{"formula": "SiBCN glass (H atomic fraction 8%, model stoichiometry Si28B24N54C8H10)", "case": "reaction B-N + H2 → B-H + H-N of one molecule with one B-N bond, at one 1.4 Å bond picked as typical, with the attacked B bonded to 2 N and 1 C, and the leaving N to 1 H, 1 B and 1 Si at angles of 120° and 123° to the bond, in the product", "xc": "r2SCAN+rVV10", "remark": "the glass is a bond-switching model; the attacked bond doesn't fully break", "Bader effective charge of the B being attacked [e]": 2.06, "AIM charge on the departing nitrogen atom [e]": -1.69, "Bader charge of the molecule-derived attacking H [e]": -0.65, "Bader charge q(H) of the transferred atom [e]": 0.44}
{"formula": "sp²-bonded amorphous BN", "case": "reaction B-N + HF → B-F + H-N of one molecule with one B-N bond, at one 1.48 Å bond picked for a low transition state, with the attacked B bonded to 3 N, and the leaving N to 3 B at angles of 102° and 143° to the bond, at the transition state", "xc": "r2SCAN+rVV10", "remark": "the glass is a bond-switching model; the highest of 2 saddles; the H passes by way of another atom", "Bader effective charge of the B being attacked [e]": 2.30, "AIM charge on the departing nitrogen atom [e]": -2.24, "net Bader charge on the reacting molecule's F [e]": -0.77, "Bader charge q(H) of the transferred atom [e]": 0.69}
{"formula": "B- and P-doped silica glass with B:P:Si = 3:2:14 (simulated as Si28B6P4O75)", "case": "reaction B-O + HF → B-F + H-O of one molecule with one B-O bond, at one 1.37 Å bond picked for a low transition state, with the attacked B bonded to 3 O, and the leaving O to 1 B and 1 Si at an angle of 127° to the bond, with the molecule beside it, before it reacts", "xc": "r2SCAN+rVV10", "remark": "the glass is a bond-switching model", "Bader effective charge of the B being attacked [e]": 2.43, "AIM charge on the departing oxygen atom [e]": -1.62, "net Bader charge on the reacting molecule's F [e]": -0.78, "Bader charge q(H) of the transferred atom [e]": 0.75}
{"formula": "borosilicate glass (Si30B8O72 model, Si:B = 15:4)", "case": "reaction B-O + H2O → B-OH + H-O of one molecule with one B-O bond, at one 1.36 Å bond picked as typical, with the attacked B bonded to 3 O, and the leaving O to 1 B and 1 Si at an angle of 150° to the bond, in the product", "xc": "r2SCAN+rVV10", "remark": "the glass is a bond-switching model", "Bader effective charge of the B being attacked [e]": 2.42, "AIM charge on the departing oxygen atom [e]": -1.50, "net Bader charge on the reacting molecule's O [e]": -1.43, "Bader charge q(H) of the transferred atom [e]": 0.68}